1. Y-substituted polar orthorhombic ZrO₂ with Y on 6.25% of cation sites and 1.56% of the O sites vacant to compensate it, (001) film at -1% biaxial strain, one quasi-random Zr30Y2O63 cell: r²SCAN+rVV10 (remark: not checked against measurements) tr(ε^S)/3 (static, relative) 24.5, εzz^S (static, z along the film normal) 27.9, ε∞ (mean) 4.97, static k value along the long a-axis at fixed strain 20.5, static dielectric tensor component ε22 at constant strain 25.0, clamped static relative permittivity along the polar axis c 27.9
2. polar orthorhombic (Pca21) HfO2 with Mg on 3.12% of the cation sites and compensating vacancies on 1.56% of the O sites, (001) film at 0% biaxial strain, one quasi-random Hf31MgO63 cell: r²SCAN (remark: not checked against measurements) tr(ε^S)/3 (static, relative) 21.4, εzz^S (static, z along the film normal) 22.3, ε∞ (mean) 4.64, static k value along the long a-axis at fixed strain 18.9, static dielectric tensor component ε22 at constant strain 22.9, clamped static relative permittivity along the polar axis c 22.3
3. rutile TiO₂ supercell (8 formula units) with 1 Si substituting for Ti, (001) film at 0% biaxial strain, space group C2/m, the ideal rutile cell's axes a ≤ b, single domain at 0 K and fixed strain: LDA (remark: the same calculation in r2SCAN+rVV10 missed its lab check; undoped rutile TiO2 comes out much too soft) mean zero-frequency dielectric permittivity ε(0) 94.6, static relative permittivity along the film normal 123, static relative permittivity along the a axis 80.6, total (electronic + ionic) dielectric constant along b 80.6, static dielectric tensor component εcc 123
4. rutile TiO₂ with 2 Ti replaced by Sc and 2 interstitial lithium in a supercell of 8 formula units, lowest arrangement found, stress-free, space group C2, the ideal rutile cell's axes a ≤ b, single domain at 0 K and fixed strain: r²SCAN+rVV10 with PBEsol's Born charges and ε∞ (remark: this method missed its lab check; the cell is polar, so this may be a frozen ferroelectric's response; undoped rutile TiO2 comes out much too soft) mean zero-frequency dielectric permittivity ε(0) 53.0, static relative permittivity along the a axis 40.2, total (electronic + ionic) dielectric constant along b 47.5, static dielectric tensor component εcc 71.2
5. Sn-doped m-ZrO₂ (P21/c), 3.12 cat% Sn, stress-free, one quasi-random Zr31SnO64 cell: GGA-PBEsol tr(ε^S)/3 (static, relative) 20.5, lowest principal low-frequency permittivity at constant strain, electronic plus ionic 16.8, intermediate principal value of the clamped static dielectric tensor 21.3, greatest principal value of the static relative permittivity tensor at zero strain change 23.4
6. anatase TiO2 with 1 Be for Ti and 1 O vacancy in 8 formula units, lowest arrangement found, stress-free, space group P1, the ideal anatase cell's axes a ≤ b, single domain at 0 K and fixed strain: GGA-PBEsol (remark: the same calculation in r2SCAN+rVV10 missed its lab check) mean zero-frequency dielectric permittivity ε(0) 27.6, static relative permittivity along the a axis 30.7, total (electronic + ionic) dielectric constant along b 32.1, static dielectric tensor component εcc 20.1
7. tetragonal (P42/nmc) ZrO2 with Ti on 6.25% of the cation sites, clamped to the polar phase's (111) plane at -3% biaxial strain, in its own lowest orientation, one quasi-random Zr30Ti2O64 cell: r²SCAN+rVV10 (remark: this method missed its lab check; the tetragonal cell is distorted, and is tetragonal only on average) tr(ε^S)/3 (static, relative) 32.9, static relative permittivity perpendicular to the film plane, strain held fixed, 4-fold axis inclined about 55° to the normal 34.6, lowest principal low-frequency permittivity at constant strain, electronic plus ionic 16.9, intermediate principal value of the clamped static dielectric tensor 37.1, greatest principal value of the static relative permittivity tensor at zero strain change 44.7
8. monoclinic (P21/c) ZrO2 with Pb on 9.38% of the cation sites and compensating vacancies on 4.69% of the O sites, stress-free, one quasi-random Zr29Pb3O61 cell: GGA-PBEsol tr(ε^S)/3 (static, relative) 22.7, lowest principal low-frequency permittivity at constant strain, electronic plus ionic 19.3, intermediate principal value of the clamped static dielectric tensor 24.3, greatest principal value of the static relative permittivity tensor at zero strain change 24.7